[DFT-PBEsol] monoclinic Ag₂SnPbBr₆ (Cm) (remark: doubtful: the cell and its end members may not have kept one structure): formation energy referenced to the P1 phases of AgSnBr₃ and AgPbBr₃ = 1.017 meV/atom